First-principles data

- ordered Si0.5Ge0.125Sn0.375 in Cm, Bi replacing Ge (Bi_Ge), sublattice concentration 1/4: PBE ΔE_sub 0.88 eV
- zircon lutetium vanadate(1 1 0) slab, 10.0 Å thick layer: r2SCAN+rVV10 CBM depth below vacuum 4.88 eV
- ordered In0.5Al0.5P0.5Sb0.5 in R3m, Sn replacing Sb (Sn_Sb), sublattice concentration 1/7: PBE average DOS within approximately ±0.4 eV of the Fermi level 0.155 states/eV per atom
- SnGeSi4(0 1 0) slab in Imm2, slab thickness 6.0 Å, H-passivated: PBEsol surface formation energy with respect to the bulk and H2 molecules 0.224 J/m²
- chalcopyrite SnMgP2, neutral vacant Mg site (Va_Mg), 32-atom cell, chemical potentials of the pure elements: r2SCAN defect formation enthalpy ΔHf 4.42 eV
- ordered CdS0.5Se0.5(11-20) slab in P3m1, 8.6 Å thick layer: LDA (remark: doubtful: it includes the strain energy of another functional's geometry) surface energy per unit area 0.43 J/m²
- ordered GaP0.2As0.8(11-20) slab in R3m, 4.0 Å thick layer: r2SCAN (remark: doubtful: it includes the strain energy of another functional's geometry) surface energy per unit area 0.58 J/m²
- ordered TiSi0.5Ge0.5 in Pmmm, Ga replacing Ge (Ga_Ge), 1 in every 8, with -1.2% equibiaxial strain parallel to (100) in the ordered crystal's frame: PBE ΔE_sub 0.08 eV